compound  case  method  remark  result
singly coordinated O bonded to one Si near the a-SiO$_{2}$/monolayer MoS$_{2}$ interface  0.5 Å into the amorphous SiO2 from interface 1  HSE06+D3(BJ)  one site in one model; a metastable level; includes a wider rearrangement of the stack; not converged with the cell's size; this method missed its lab check  vertical level above valence band of monolayer MoS2 (charge +1 to 0) 1.85 eV; structural relaxation energy after vertical charging, q = +1 to q = 0 0.60 eV; vertical level above valence band of monolayer MoS2 (charge 0 to +1) -0.02 eV; structural relaxation energy after vertical charging, q = 0 to q = +1 1.28 eV; ΔQ = (Σ m$_{i}$ ΔR_i²)^½ between charge states +1 and 0 16.3 amu^½ Å
Al2=O• dangling bond near the a-Al$_{2}$O$_{3}$/1L MoS$_{2}$ interface  1.7 Å into the amorphous Al2O3 from interface 1  HSE06+D3(BJ)  one site in one model; the glass itself may hold the carrier; this method missed its lab check  vertical level above valence band of monolayer MoS2 (charge 0 to -1) 1.87 eV; structural relaxation energy after vertical charging, q = 0 to q = -1 1.73 eV; ΔQ = (Σ m$_{i}$ ΔR_i²)^½ between charge states 0 and -1 6.4 amu^½ Å